{"formula": "Ca₂Sr₃Sb₃", "sg": "P6₃/mcm", "case": "neutral Va_Sb center, calculated in a cell of 32 atoms", "xc": "r²SCAN", "mean outward shift of the defect site's first shell of neighbours [Å]": 0.020, "largest shift of a host atom [Å]": 0.223}
{"formula": "UNi2Al3", "sg": "Cmmm", "case": "neutral Al vacancy (site 2 of 2), 36-atom cell", "xc": "GGA-PBEsol", "mean outward shift of the defect site's first shell of neighbours [Å]": -0.147, "largest shift of a host atom [Å]": 0.356}
{"formula": "TiBaO₃", "sg": "Pm", "case": "neutral Va_O center (next to 2 Ti), calculated in a cell of 30 atoms", "xc": "r²SCAN", "remark": "doubtful: the cell, or its vacuum, may be too small for this result", "mean outward shift of the defect site's first shell of neighbours [Å]": 0.098, "largest shift of a host atom [Å]": 0.109}
{"formula": "IrMg₄Ca", "sg": "Pmma", "case": "neutral Va_Ir center, calculated in a cell of 24 atoms", "xc": "r²SCAN", "mean outward shift of the defect site's first shell of neighbours [Å]": 0.077, "largest shift of a host atom [Å]": 0.153}